- Sc-doped wurtzite GaN (33.3% of cations replaced), dopants in full columns along [0001], fully relaxed Ga₃₂Sc₁₆N₄₈ supercell: HSE (remark: not checked against measurements) c-axis longitudinal speed of sound under open-circuit conditions 7.37 km s⁻¹
- wurtzite-phase Al₀.₇₅Sc₀.₂₅N in which 4.17% vacancies on the cation sublattice are compensated by 4.17% vacancies on the nitrogen sublattice, fully relaxed Al₃₄Sc₁₂N₄₆ supercell, one special quasi-random structure: r2SCAN+rVV10 c-axis longitudinal speed of sound under open-circuit conditions 8.54 km s⁻¹
- wurtzite Al₀.₇₅Sc₀.₂₅N with 4.17% Mg and 4.17% Zr on the cation sublattice, fully relaxed Al₃₂Sc₁₂Zr₂Mg₂N₄₈ supercell, one special quasi-random structure: r2SCAN+rVV10 c-axis longitudinal speed of sound under open-circuit conditions 8.90 km s⁻¹
- B-doped wurtzite AlN (25% of cations replaced), dopants in full columns along [0001], fully relaxed Al₃₆B₁₂N₄₈ supercell: r²SCAN c-axis longitudinal speed of sound under open-circuit conditions 10.86 km s⁻¹